First-principles data

| compound | system | functional | remark | result |
|---|---|---|---|---|
| solid C9H18N3O6Sb (SMILES CN(C)C(=O)[O][Sb]([O]C(=O)N(C)C)[O]C(=O)N(C)C) | molecular solid crystallizing in P21/c, primitive cell containing 4 formula units | r2SCAN-D4//rev-vdW-DF2 | the same calculation in rev-vdW-DF2 missed its lab check on differences between like compounds; melting and decomposition are ignored | log10 of the vapor pressure in Pa at 25 °C -5.1; log10 of the vapor pressure in Pa at 125 °C 0.8; log10 of the vapor pressure in Pa at 175 °C 2.8; log10 of the vapor pressure in Pa at 225 °C 4.3; sublimation point at 1 Torr 430 K |
| solid Pb(C6H12NS2)2 (C6H12NS2 has SMILES CCN(C(=S)[S-])C(C)C) | molecular solid crystallizing in C2/c, primitive cell containing 2 formula units | r2SCAN-D4//rev-vdW-DF2 | the same calculation in rev-vdW-DF2 missed its lab check on differences between like compounds; melting and decomposition are ignored; this method overstates metal-organics' vapor pressures, on average over tenfold; a very soft mode may overstate the entropy and pressure | log10 of the vapor pressure in Pa at 25 °C -8.1; log10 of the vapor pressure in Pa at 225 °C 2.5; log10 of the vapor pressure in Pa at 275 °C 3.9; log10 of the vapor pressure in Pa at 325 °C 5.1; sublimation point at 1 Torr 486 K |
| solid Ni(C7H14NS2)2 (C7H14NS2 has SMILES CCCN(CCC)C(=S)[S-]) | molecular crystal, sp. gr. P-1, Z_prim = 2, one ordered configuration of the disordered crystal | r2SCAN+rVV10//rev-vdW-DF2 | the same calculation in rev-vdW-DF2 missed its lab check on differences between like compounds; melting and decomposition are ignored | log10 of the vapor pressure in Pa at 200 °C -0.2 |